With r2SCAN meta-GGA, we obtain for CuTa9 [Cmmm] a density of states within about 0.2 eV of the Fermi level of 1.195 states/eV per atom. With DFT (PBEsol), we obtain for MoNb2HfC4 [C2/m] ([001] axis strained uniaxially by +1.5%) a density of states within about 0.2 eV of the Fermi level of 0.413 states/eV per atom, an energy relative to the unstrained cell of 3.111 meV/atom and a uniaxial stress, positive in tension of 6.036 GPa. With r2SCAN+SOC, we obtain for AsSb2S4 [R-3m] a density of states within about 0.2 eV of the Fermi level of 0.339 states/eV per atom. With r2SCAN meta-GGA, we obtain for FeLa2MgSe6 [R-3] a density of states within about 0.2 eV of the Fermi level of 0.310 states/eV per atom, a spin polarisation near the Fermi level of 40.09 % and a largest spin moment on one atom of 3.517 μB. With DFT (PBEsol), we obtain for RuPt4NiAl4 [Amm2] a density of states within about 0.2 eV of the Fermi level of 0.501 states/eV per atom, a spin polarisation near the Fermi level of 5.77 % and a largest spin moment on one atom of 0.199 μB. Calculations on ordered Hg0.6Cd0.4Se [R-3m] with MVS (remark: doubtful) yield a density of states within about 0.2 eV of the Fermi level of 0.251 states/eV per atom. Calculations on SnGaNi2Fe4 [P-4m2] with r2SCAN meta-GGA yield a density of states within about 0.2 eV of the Fermi level of 0.413 states/eV per atom, a spin polarisation near the Fermi level of -17.53 % and a largest spin moment on one atom of 2.890 μB. With TM, we obtain for TaCu5 [P-62m] (+3% uniaxial strain along [0001], other dimensions held) a density of states within about 0.2 eV of the Fermi level of 0.406 states/eV per atom. With LDA (VWN), we obtain for L10 FeNi [P4/mmm] a density of states within about 0.2 eV of the Fermi level of 0.699 states/eV per atom, a mean Fermi velocity of 4.225 10⁵ m/s, a spin polarisation near the Fermi level of -21.61 % and a largest spin moment on one atom of 2.477 μB. Experimentally, Fe0.5Ni0.5 (alloy, Fm-3m) has an ordered moment of 2.6 μB (for Fe, neutron diffraction and magnetometry). Calculations on hexagonal Cr2N with WC yield a density of states within about 0.2 eV of the Fermi level of 1.031 states/eV per atom. With DFT-LDA, we obtain for C15 Co2Nb [Fd-3m] a density of states within about 0.2 eV of the Fermi level of 1.589 states/eV per atom. With WC, we obtain for Nb2Au [C2/m] a density of states within about 0.2 eV of the Fermi level of 0.908 states/eV per atom. Calculations on W [Pm-3n] with DFT-LDA (remark: doubtful) yield a density of states within about 0.2 eV of the Fermi level of 0.368 states/eV per atom. With r2SCAN+SOC, we obtain for LaAu2SbAs [P4/nmm] (on the lattice of LaPd2SbAs) (remark: doubtful) a density of states within about 0.2 eV of the Fermi level of 0.235 states/eV per atom. With HSE06 hybrid DFT, we obtain for Ni2Pd2CoMn [P2/m] (+1.5% axial strain along [010] at fixed cross-section) a density of states within about 0.2 eV of the Fermi level of 0.222 states/eV per atom, a spin polarisation near the Fermi level of -13.31 % and a largest spin moment on one atom of 4.147 μB. Calculations on P3Se2S2 [C2/m] with r2SCAN meta-GGA yield a density of states within about 0.2 eV of the Fermi level of 0.363 states/eV per atom.